{"formula": "PtLaGe2Si", "sg": "#107", "case": "on the lattice of LaNiGe2Si", "xc": "DFT-r2SCAN", "electron-phonon resistivity at 300 K [micro-ohm cm]": 17.3}
{"formula": "TaV3Ga2C2", "sg": "P3m1", "xc": "DFT-r2SCAN", "electron-phonon resistivity at 300 K [micro-ohm cm]": 26.9}
{"formula": "CuMgCa", "sg": "#107", "xc": "DFT-r2SCAN", "electron-phonon resistivity at 300 K [micro-ohm cm]": 15.3}
{"formula": "Rh7Ga", "sg": "Fm-3m", "xc": "DFT-PBEsol", "electron-phonon resistivity at 300 K [micro-ohm cm]": 7.8}
{"formula": "W5V3", "sg": "#123", "xc": "DFT-PBEsol", "electron-phonon resistivity at 300 K [micro-ohm cm]": 4.6}
{"formula": "HfGaAl", "sg": "Imma", "xc": "DFT-r2SCAN", "electron-phonon resistivity at 300 K [micro-ohm cm]": 27.3}
{"formula": "CuNiLaSi", "sg": "#187", "case": "on the lattice of SrNiCuSi", "xc": "DFT-r2SCAN", "electron-phonon resistivity at 300 K [micro-ohm cm]": 56.1}
{"formula": "rock-salt titanium(IV) carbide", "sg": "#225", "case": "-0.75% uniaxial strain along [001]", "xc": "DFT-r2SCAN", "electron-phonon resistivity at 300 K [micro-ohm cm]": 11.6, "expt.": "unstrained TiC (Fm-3m): resistivity = 58.8 μΩ cm (298 K)"}
{"formula": "Pt", "sg": "Fm-3m", "case": "+1% biaxial strain in the (110) plane", "xc": "DFT-PBEsol", "electron-phonon resistivity at 300 K [micro-ohm cm]": 8.2, "expt.": "unstrained Pt (cubic, Fm-3m): resistivity = 10.5 μΩ cm (293 K)"}
{"formula": "MgScInSi", "sg": "Pmmm", "xc": "DFT-PBEsol", "electron-phonon resistivity at 300 K [micro-ohm cm]": 18.3}
{"formula": "TaHfBa2O6", "sg": "#123", "xc": "DFT-PBEsol", "electron-phonon resistivity at 300 K [micro-ohm cm]": 19.7}
{"formula": "Zr2NTe", "sg": "#194", "xc": "DFT-r2SCAN", "electron-phonon resistivity at 300 K [micro-ohm cm]": 29.8}